DFT results

With HSE06 + spin-orbit coupling, we obtain for electrons in K4GeO4 [P-1] a Seebeck coefficient (1e+18 cm⁻³ doping, 300 K) of -392 μV/K, a Seebeck coefficient (1e+19 cm⁻³ doping, 300 K) of -203 μV/K and a Seebeck coefficient (1e+20 cm⁻³ doping, 300 K) of -63 μV/K.